Within DFT-PBEsol, a (1 1 0)-oriented Ge$_{4}$NbTi surface (No. 22) (6.5 Å thick layer) is found to have a N(E) within ~0.2 eV of E$_{F}$ of 0.553 states/eV per atom. Within DFT-PBE, a (1 0 0)-oriented MoTa surface (No. 65) (9.7 Å thick layer) is found to have a N(E) within ~0.2 eV of E$_{F}$ of 1.277 states/eV per atom.